Simulation summary

Calculations on the reaction HCl(g) → HCl(surface, split or whole) on initially bare diamond(100), with symmetric dimers (2×1), after adsorbing 4.0 HCl per nm² (1.01 nm² cell) with HSE06//r2SCAN+rVV10 (remark: r2SCAN+rVV10 missed its lab check on metals; r2SCAN+rVV10's magnetism here may be an artefact) yield a mean reaction energy (from zero up to this coverage) of -3.27 eV and a mean reaction energy (from 1.0 per nm² up to this coverage) of -3.28 eV.
Calculations on Ga on Si's site next to Mg on Si's site in alpha-quartz SiO2 [P3221] (in its lowest form at each charge) with DFT-HSE06 (remark: the pair may not be bound; the supercell may bias an open shell's anisotropy; not checked against measurements) yield a lowest principal value of the elastic dipole (positive if it expands the crystal) (charge -2, Fermi level at the valence band top) of 1.2 eV, a middle principal value of the elastic dipole (positive if it expands the crystal) (charge -2, Fermi level at the valence band top) of 3.6 eV and a highest principal value of the elastic dipole (positive if it expands the crystal) (charge -2, Fermi level at the valence band top) of 9.5 eV.
With DD-PBE0 on HSE06 geometries, we obtain for the complex formed by F at the O position and Mg at the Hf position (FO–MgHf) in ordered Hf₀.₅Zr₀.₅O₂ [Pc] (polar orthorhombic phase, Hf and Zr in alternate (001) planes, charge 0, spin 1/2, on the O site with 1 Hf and 2 Zr at a mean 2.11 Å, about C1 symmetry, nucleus: O with 2 Zr at 2.05 to 2.15 Å and 1 Hf at 2.13 Å, 2.78 Å from the atom with the most spin) (remark: this charge is never the stable one) an isotropic ¹⁷O hyperfine coupling a of -5.06 MHz, an axial ¹⁷O hyperfine coupling b (A∥ = a + 2b) of -4.11 MHz, a quadrupole coupling eQVzz/h of ¹⁷O of 2.14 MHz and a net spin on the atom (in its Voronoi cell) of 0.021 electrons.
With DFT-r2SCAN, we obtain for (0001) cleavage through a layer of substitutional Cu on Ru sites in Ru [P6₃/mmc] (5.26 Cu per nm² or 1 per 3 primitive cells of the plane, neutral cell, cut between atomic planes 2.13 Å apart) (remark: this method missed its lab check) a change in the relaxed work of separation per Cu atom (its segregation energy from the crystal to the new surface, negative if it embrittles) of -0.86 eV and a relative change in the relaxed work of separation (from the pure crystal's) of -12.7 %.